Computed values

Task: estimate the PBEsol result for a neutral Ni vacancy defect (VNi) in marcasite-type NiSb2 (nickel-rich, 24 atoms/cell).
Answer: formation energy E_f 1.56 eV

Q: What does PET-MAD-S 1.6+D3(BJ) (machine-learned potential) give for neutral interstitial H (H_i) in monoclinic Ge4Si (C2/m) (silicon-rich, 30 atoms/cell)?
A: The formation energy E_f is 1.35 eV.

Task: estimate the PBE result for a neutral N vacancy defect (VN) (next to 3 Nb and 3 Ta) in hexagonal Nb2TaN3 (P-6m2) (pure-element reservoirs, 24-atom supercell).
Answer: formation energy E_f 4.51 eV

Task: estimate the r2SCAN result for a neutral Cu vacancy defect (VCu) in rhombohedral Ti2FeCuO6 (R3) (pure-element reservoirs, 40-atom supercell) (remark: doubtful: it includes the strain energy of another functional's geometry).
Answer: formation energy E_f 0.11 eV